{"formula": "Ga2B5P6Sb", "sg": "R3m", "case": "V_P[0] defect (site 6 of 6), calculated in a cell of 42 atoms", "xc": "GGA-PBEsol", "near-Fermi-level density of states (DOS, window half-width ≈ 0.4 eV) [states/eV per atom]": 0.112}
{"formula": "ZrTaIr6", "sg": "P4/mmm", "case": "neutral Zr-on-Ta antisite, 32-atom cell", "xc": "HSE12", "near-Fermi-level density of states (DOS, window half-width ≈ 0.4 eV) [states/eV per atom]": 0.331}